DFT results

r2SCAN+rVV10 gives In2SnBi [P4/mmm] an interband ε2 (0.5 eV) of 99, an interband ε2 (0.75 eV) of 46, an interband ε2 (1 eV) of 42, an interband ε2 (1.25 eV) of 37, an interband ε2 (1.5 eV) of 36 and an interband ε2 (2 eV) of 27. r2SCAN predicts that CoCu3S4 [No. 121] has an interband ε2 (3 eV) of 3.2 and an interband ε2 (5 eV) of 1.3. r2SCAN gives InCu2Sr [No. 166] an interband ε2 (0.5 eV) of 18, an interband ε2 (0.75 eV) of 15, an interband ε2 (1 eV) of 16, an interband ε2 (1.25 eV) of 20, an interband ε2 (1.5 eV) of 12 and an interband ε2 (2 eV) of 5.7. r2SCAN gives V4TiZr [No. 119] an interband ε2 (3 eV) of 18 and an interband ε2 (5 eV) of 9.6.